Relaxed structures from a DFT study of the recoil ejection of F from the surface of initially bare Ge(100), with buckled dimers (p(2×2)), then modified (added F: 6.3 per nm²)

They can include metastable forms, forms that only their symmetry keeps from distorting, and reference structures, such as a clean host or a free molecule. Many lattices were held, and may come from another functional. Learned potentials proposed many of the starting structures, and made any amorphous part.

A slab (8 F, 56 Ge and 16 H atoms), relaxed in r2SCAN with the first 32 atoms held:
80
Lattice="11.3135 0 0 0 11.3135 0 0 0 24.9" pbc="T T F"
H 3.683 0.842 2.007
H 9.322 0.855 2
H 4.815 1.974 2.007
H 10.459 1.992 2
H 0.855 3.665 2
H 6.498 3.683 2.007
H 1.992 4.802 2
H 7.63 4.815 2.007
H 3.665 6.511 2
H 9.34 6.498 2.007
H 4.802 7.649 2
H 10.472 7.63 2.007
H 0.842 9.34 2.007
H 6.511 9.322 2
H 1.974 10.472 2.007
H 7.649 10.459 2
Ge 2.828 0 2.938
Ge 8.485 0 2.938
Ge 0 2.828 2.938
Ge 5.657 2.828 2.938
Ge 2.828 5.657 2.938
Ge 8.485 5.657 2.938
Ge 0 8.485 2.938
Ge 5.657 8.485 2.938
Ge 1.414 1.414 4.353
Ge 7.071 1.414 4.353
Ge 4.243 4.243 4.353
Ge 9.899 4.243 4.353
Ge 1.414 7.071 4.353
Ge 7.071 7.071 4.353
Ge 4.243 9.899 4.353
Ge 9.899 9.899 4.353
Ge 11.298 0.015 5.761
Ge 2.811 2.846 5.76
Ge 8.502 2.811 5.76
Ge 0.015 5.642 5.761
Ge 5.642 5.672 5.761
Ge 2.845 8.468 5.76
Ge 8.468 8.502 5.76
Ge 5.672 11.299 5.761
Ge 4.242 1.415 7.112
Ge 7.072 4.242 7.111
Ge 9.899 7.072 7.112
Ge 1.415 9.899 7.111
Ge 9.899 1.413 7.24
Ge 1.413 4.243 7.24
Ge 4.243 7.07 7.24
Ge 7.07 9.9 7.24
Ge 2.829 0.001 8.496
Ge 5.657 2.829 8.496
Ge 8.486 5.657 8.496
Ge 0 8.486 8.496
Ge 8.484 0 8.694
Ge -0.001 2.828 8.694
Ge 2.828 5.656 8.694
Ge 5.656 8.485 8.694
Ge 1.466 1.363 10.033
Ge 7.019 1.466 10.033
Ge 4.294 4.192 10.033
Ge 9.848 4.294 10.034
Ge 7.122 7.02 10.033
Ge 1.363 7.123 10.033
Ge 9.951 9.848 10.033
Ge 4.191 9.951 10.034
Ge 5.137 0.521 11.274
Ge 3.349 2.309 11.273
Ge 7.964 3.35 11.274
Ge 6.177 5.137 11.273
Ge 10.793 6.178 11.274
Ge 9.006 7.965 11.273
Ge 2.307 9.006 11.274
Ge 0.52 10.794 11.273
F 5.597 0.067 12.908
F 2.894 2.771 12.906
F 8.424 2.895 12.908
F 5.719 5.599 12.906
F 11.254 5.724 12.908
F 8.55 8.428 12.906
F 2.767 8.553 12.908
F 0.062 11.256 12.906
